Computed values

| Crystal | Symmetry | Case | Method | Remark | Result |
|---|---|---|---|---|---|
| Fe2NaSb2(1 0 0) surface | I4/mmm, No. 139 | film thickness 6.9 Å | DFT (PBEsol) | - | electron work function 3.80 eV |
| CdSnSCl2 | Cmcm | - | r2SCAN+rVV10 | - | cell parameter a 3.978 Å; cell parameter along the b axis 12.96 Å; lattice constant c 9.571 Å |
| potassium metaborate | R-3c, No. 167 | tin atom occupying a boron lattice site, site fraction 1/12 | HSE06 hybrid DFT | - | calculated largest gap near EF 3.082 eV; calculated occupied-unoccupied gap 1.956 eV; total spin moment per cell 1 Bohr magnetons; max. atomic spin moment ms 0.245 Bohr magnetons |
| Sn2AuPdSr(1 0 0) surface | P4/nmm, No. 129 | film thickness 4.7 Å | DFT-LDA | - | calculated VBM–CBM gap 0.00 eV |
| Sn4GeSSe9 | Cm | - | PET-MAD-S 1.6+D3(BJ) (machine-learned potential) | - | bulk modulus B0 37 GPa |
| Ti5In4Al | P4/mmm | (101) surface, 5.8 Å film | PET-OMAD-S (machine-learned potential) | - | E_surf 1.68 J/m² |
| hafnium disilicide(11-20) surface | P6222, No. 180 | film thickness 10.6 Å | r2SCAN meta-GGA | - | mean nearest-neighbour distance 2.573 Å; film thickness measured between the outermost atomic centers 9.765 Å; shortest interatomic distance 2.437 Å |
| AuCu3-type Pd3Np | - | neutral vacant palladium site, in the palladium-rich limit, using a cell of 32 atoms | DFT (PBEsol) | - | E_form 1.85 eV |
| ZnCd2PbSe4(0 1 0) surface | Cm, No. 8 | film thickness 4.2 Å | HSEsol | - | calculated VBM–CBM gap 3.19 eV |
| Al2ZnNiIr2Zr3 | Cm, No. 8 | hafnium atom occupying a zirconium lattice site (site 1 of 2), site fraction 1/9 | DFT-LDA | - | DOS within ~0.4 eV of EF 0.577 states/eV per atom |
| Pb4S3Te | Amm2 | neutral Te vacancy, 32-atom cell, from the pure elements | OFR2 | doubtful: it includes the strain energy of another functional's geometry | E_form 2.18 eV |
| Ni3Cu2Al3 | P-1 | - | r2SCAN+rVV10 | doubtful: it includes the strain energy of another functional's geometry | heat of formation -0.39 eV per atom |
| YBaBSe4 | P21/m, No. 11 | lanthanum atom occupying a barium lattice site, site fraction 1/8 | r2SCAN meta-GGA | - | substitution energy 1.36 eV |
| Co2PdGe2 | P4/mbm, No. 127 | - | r2SCAN meta-GGA | - | DOS within ~0.2 eV of EF 0.546 states/eV per atom |
| Mo6WTa2 | - | film with its surfaces parallel to the (100) planes, slab thickness of about 12 Å, indexed in the ordered cell, Mo atoms nearest the surface replaced with Co | DFT (PBEsol) | - | DOS within ~0.2 eV of EF 0.795 states/eV per atom |
| In4Ni3(1 1 0) surface | C2/m, No. 12 | film thickness 3.9 Å | MACE-MPA-0 (machine-learned potential) | - | E_surf 0.95 J/m² |
| Al3AgTi2 | P3m1, No. 156 | neutral aluminum antisite on the silver site, 24-atom cell, chemical potentials of the pure elements | AM05 | doubtful: it includes the strain energy of another functional's geometry | E_form 0.30 eV |
| FrICl2(11-20) surface | R-3m, No. 166 | film thickness 9.5 Å | SG4 | - | ionization energy 5.65 eV |
| Al2ZnSeTe3 | P1, No. 1 | neutral vacant zinc site, 35-atom host supercell | N12 | doubtful | total spin moment per cell 0.279 Bohr magnetons; max. atomic spin moment ms 0.141 Bohr magnetons |
| Zn2CuTi3(1 1 0) surface | P4/mmm, No. 123 | film thickness 5.9 Å | DFT (PBEsol) | - | calculated VBM–CBM gap 0.00 eV |
| MoAl4 | Cm | Pt substituting for Mo (10-fold site), 1 in 6 | r2SCAN+SOC | - | DOS within ~0.4 eV of EF 0.272 states/eV per atom |
| InNi2O4 | I41/amd, No. 141 | sulfur atom occupying an oxygen lattice site, site fraction 1/16 | HSE06 hybrid DFT | doubtful: the cells may be in different spin or electronic states, so their differences needn't come from the stated change | DOS within ~0.4 eV of EF 0.111 states/eV per atom |
| GaNi2O4 | I41/amd, No. 141 | platinum atom occupying a nickel lattice site, site fraction 1/8 | r2SCAN meta-GGA | - | cell parameter a 5.842 Å; lattice constant c 8.286 Å; ⟨dNN⟩ (dopant site, 6-fold coordination) 2.010 Å; relative change in volume per atom 2.909 % |
| B4PAs2Sb | R3m, No. 160 | - | DFT (PBEsol) | - | harmonic mean of the directional hole effective masses 0.283 m_e; G_Hill 118.5 GPa; E_VRH 274.9 GPa; elastic stiffness c11 301.3 GPa; elastic stiffness c12 55.07 GPa |